Computed values

compound & symmetry & method & result \\
\hline
Nd$_{14}$Bi$_6$O$_{15}$ & No. 115 & r2SCAN & plasma energy (minimum over polarisation directions) 0.01 eV; second-highest principal plasma energy divided by the highest 1; integrated solar absorptance A$_{sol}$ of an optically flat surface 52 %; T$_{vis}$ (daylight, 10 nm thick film) 94 %; −ε$_1$/ε$_2$ at 633 nm 0.00; reflectance R at λ = 633 nm 50 % \\
Na$_2$(CO$_2$)(C$_2$O$_4$) & No. 15 & PBEsol & average volume per atom 14.3 A^3/atom \\